Calculated properties

| compound | space group | case | method | calculated band gap [eV] |
|---|---|---|---|---|
| rhombohedral potassium hexafluorobromate(V) | R-3m, No. 166 | (11-20) surface plane, 3.8-Å-thick slab | HISS+SOC | 5.7 |